formula & space group & measured & functional & result \\
\hline
Hg$_{3}$Te$_{2}$I$_{2}$ & Imma, orthorhombic & - & r²SCAN+D3 & net moment 0.0 μB per atom \\
Cs$_{2}$GeSe$_{4}$ & C2/m, monoclinic & Cs2GeSe4 (monoclinic): density = 4.34 g/cm³ (single crystal, calculated from X-ray cell) & r2SCAN & density 4.16 g/cm³; energy above competing phases -19 meV/atom; cohesive energy 3.13 eV/atom \\
double perovskite TaGdSr$_{2}$O$_{6}$ & - & - & r2SCAN & density 7.05 g/cm³; energy above competing phases -31 meV/atom; cohesive energy 6.68 eV/atom \\
BaHgInF7 & P1 & - & HSE06 & calculated band gap 4.2 eV \\